Compound	Symmetry	System	Theory	Remark	Work function [eV]
Nb2Se3	-	Ta substituting for Nb (site 1 of 2) in a sheet, 1 in 14	PBEsol	doubtful	5.1
Mn3P	-	(001) thin film, about 9 Å thick, with V for the outermost Mn	PBEsol	doubtful	4.4
NiPS	Pca2_1	(100) facet, 10.9 Å film	PBEsol	-	5.2
AuFe2Pt	-	(110) thin film, about 8 Å thick	v2-sregTM	-	5.0